{"formula": "LaAuAl5Ga", "sg": "P4mm, #99", "xc": "GGA-PBEsol", "ΔHf [eV atom⁻¹]": -0.44}
{"formula": "ScZr5Rh6", "sg": "Cmmm, #65", "xc": "r²SCAN", "ΔHf [eV atom⁻¹]": -0.85}
{"formula": "Cd2HgSeTe2", "sg": "Cm, #8", "xc": "OFR2", "remark": "doubtful: it includes the strain energy of another functional's geometry", "ΔHf [eV atom⁻¹]": -0.41}
{"formula": "Sr2PdAl", "sg": "R3m", "xc": "GGA-PBEsol", "ΔHf [eV atom⁻¹]": -0.45}